Calculated properties

When Mg in place of Ga paired with O in place of N at the 180° domain wall on (10-10) in wurtzite GaN (the zigzag inversion boundary IDB*, charge 0, defect at (0.333, 0.667, 0) and (0.333, 0.667, -0.5) of the non-polar parent's cell, one defect per 99 Å² of wall) is calculated with HSE06 on r2SCAN+rVV10 geometries (remark: not checked against measurements), the defect–domain-wall binding energy (positive = attractive) is -0.033 eV and the energy difference between the two domains (absolute value) is 0.472 eV. We ran r2SCAN on r2SCAN+rVV10 geometries on two Sc atoms substituting for Al, paired, at the 180° domain wall on (11-20) in wurtzite AlN (one defect pair per 107 Å² of armchair inversion boundary, overall charge 0, nonpolar parent-cell positions (0.333, 0.667, 0) and (-0.333, 0.333, -0.5)) (remark: not checked against measurements) and found that its defect–domain-wall binding energy (positive = attractive) is 0.103 eV and its energy difference between the two domains (absolute value) is 0.000 eV. We ran LDA on r2SCAN+rVV10 geometries on substitutional Gd_Hf defect at the (010) 180° domain wall of Pca2_1 HfO2 (defect of charge -1 at (0, 0, 0) in paraelectric parent coordinates, one per 53 Å² of wall, tetragonal pattern unreversed, polar layers unshifted) (remark: not checked against measurements; uncorrected for its images' field, which can attract the wall) and found that its defect–domain-wall binding energy (positive = attractive) is 0.076 eV and its energy difference between the two domains (absolute value) is 0.002 eV. We ran HSE06 on r2SCAN+rVV10 geometries on substitutional N_O defect at the (010) 180° domain wall of Pca2_1 Hf0.5Zr0.5O2 (with the tetragonal pattern reversed and the polar layers in register, which is locally Pbca, cations ordered in planes that alternate along c, charge -1, defect at (0.25, 0.25, 0.25) of the non-polar parent's cell, 4-fold O site, one defect per 53 Å² of wall) (remark: not checked against measurements; uncorrected for its images' field, which can attract the wall) and found that its defect–domain-wall binding energy (positive = attractive) is 0.023 eV and its energy difference between the two domains (absolute value) is 0.008 eV. When W in place of Hf at the 180° domain wall on (010) in polar orthorhombic (Pca21) Hf0.5Zr0.5O2 (with the tetragonal pattern reversed and the polar layers in register, which is locally Pbca, cations ordered in planes that alternate along c, charge +2, defect at (0, 0, 0) of the non-polar parent's cell, one defect per 53 Å² of wall) is calculated with r2SCAN+rVV10 (remark: not checked against measurements; uncorrected for its images' field, which can attract the wall), the defect–domain-wall binding energy (positive = attractive) is -0.010 eV and the energy difference between the two domains (absolute value) is 0.000 eV. When substitutional Nb_Hf defect at the (010) 180° domain wall of Pca2_1 HfO2 (defect of charge +1 at (0, 0, 0) in paraelectric parent coordinates, one per 53 Å² of wall, tetragonal pattern unreversed, polar layers unshifted) is calculated with r2SCAN on r2SCAN+rVV10 geometries (remark: not checked against measurements; uncorrected for its images' field, which can attract the wall), the defect–domain-wall binding energy (positive = attractive) is 0.242 eV and the energy difference between the two domains (absolute value) is 0.000 eV. We ran PBEsol on r2SCAN+rVV10 geometries on Al substituting for Hf paired with an O vacancy at the 180° domain wall on (010) in polar orthorhombic (Pca2₁) HfO2 (tetragonal mode flipped at the wall with zero polar-layer shift (local Pbca stacking), total defect charge +1, sites (0, 0, 0) and (-0.25, -0.25, 0.25) of the nonpolar prototype cell, 3-fold O site, areal pair density 1/(53 Å²)) (remark: not checked against measurements; the wall slides freely from some places; uncorrected for its images' field, which can attract the wall) and found that its defect–domain-wall binding energy (positive = attractive) is -0.006 eV. When yttrium substituting for aluminum at the 180-degree domain wall on (10-10) in wurtzite AlN (zigzag IDB* model, biaxial basal strain Δa/a = -2%, one defect (q = 0) in each 92 Å² of wall) is calculated with r2SCAN on r2SCAN+rVV10 geometries (remark: not checked against measurements), the defect–domain-wall binding energy (positive = attractive) is 0.050 eV and the energy difference between the two domains (absolute value) is 0.000 eV. We ran LDA on r2SCAN+rVV10 geometries on the Mg_Ti–V_O defect complex at the 180° (100) domain wall in tetragonal BaTiO3 (with a and b clamped to SrTiO3, charge 0, defect at (0.5, 0.5, 0.5) and (0.5, 0.5, 0) of the non-polar parent's cell, one defect per 65 Å² of wall) (remark: not checked against measurements; the defect partly reverses its neighbours) and found that its defect–domain-wall binding energy (positive = attractive) is 0.029 eV and its energy difference between the two domains (absolute value) is 0.038 eV. When substitutional La_Hf defect at the (010) 180° domain wall of Pca2_1 HfO2 (tetragonal order reversed and polar layers in registry across the DW (local Pbca structure), defect charge -1, site (0, 0, 0) of the nonpolar reference cell, 1 defect/106 Å² of DW) is calculated with HSE06 on r2SCAN+rVV10 geometries (remark: not checked against measurements; uncorrected for its images' field, which can attract the wall), the defect–domain-wall binding energy (positive = attractive) is 0.082 eV and the energy difference between the two domains (absolute value) is 0.002 eV. When Ta in place of Hf paired with N in place of O at the 180° domain wall on (010) in polar orthorhombic (Pca21) HfO2 (tetragonal mode flipped at the wall with zero polar-layer shift (local Pbca stacking), total defect charge 0, sites (0, 0, 0) and (0.25, -0.25, 0.25) of the nonpolar prototype cell, 3-fold O site, areal pair density 1/(53 Å²)) is calculated with LDA on r2SCAN+rVV10 geometries (remark: not checked against measurements), the defect–domain-wall binding energy (positive = attractive) is 0.078 eV and the energy difference between the two domains (absolute value) is 0.001 eV. We ran LDA on r2SCAN+rVV10 geometries on iron substituting for aluminum at the 180-degree domain wall on (11-20) in wurtzite AlN (IDB in the armchair configuration, defect charge q = 0, DW area of 107 Å² per defect) (remark: not checked against measurements) and found that its defect–domain-wall binding energy (positive = attractive) is 0.014 eV and its energy difference between the two domains (absolute value) is 0.000 eV. When substitutional Mg_Hf defect at the (010) 180° domain wall of Pca2_1 Hf0.5Zr0.5O2 (tetragonal distortion in antiphase across a Pbca-like boundary, polar layers not offset, cation planes alternating along the c axis, net charge -2, defect at nonpolar parent coordinates (0, 0, 0), 53 Å² of boundary per defect) is calculated with PBEsol on r2SCAN+rVV10 geometries (remark: not checked against measurements; uncorrected for its images' field, which can attract the wall), the defect–domain-wall binding energy (positive = attractive) is 0.038 eV and the energy difference between the two domains (absolute value) is 0.001 eV. When an O-site vacancy at the (010)-plane 180° domain wall in Pca2₁ orthorhombic Hf0.5Zr0.5O2 (with the tetragonal pattern reversed and the polar layers in register, which is locally Pbca, cations ordered in planes that alternate along c, at +1% biaxial strain across the polar axis, charge +2, defect at (0.25, 0.75, 0.25) of the non-polar parent's cell, 3-fold O site, one defect per 53 Å² of wall) is calculated with LDA on r2SCAN+rVV10 geometries (remark: not checked against measurements; uncorrected for its images' field, which can attract the wall), the defect–domain-wall binding energy (positive = attractive) is -0.001 eV and the energy difference between the two domains (absolute value) is 0.000 eV. We ran r2SCAN on r2SCAN+rVV10 geometries on silicon substituting for aluminum at the 180-degree domain wall on (10-10) in wurtzite AlN (zigzag IDB* model, biaxial basal strain Δa/a = -2%, one defect (q = +1) in each 92 Å² of wall) (remark: not checked against measurements; uncorrected for its images' field, which can attract the wall) and found that its defect–domain-wall binding energy (positive = attractive) is 0.110 eV and its energy difference between the two domains (absolute value) is 0.000 eV. When silicon substituting for gallium at the 180-degree domain wall on (10-10) in wurtzite GaN (IDB* (zigzag) domain wall, total defect charge q = +1, one per 99 Å² of wall area) is calculated with HSE06 on r2SCAN+rVV10 geometries (remark: not checked against measurements; uncorrected for its images' field, which can attract the wall), the defect–domain-wall binding energy (positive = attractive) is 0.179 eV and the energy difference between the two domains (absolute value) is 0.000 eV.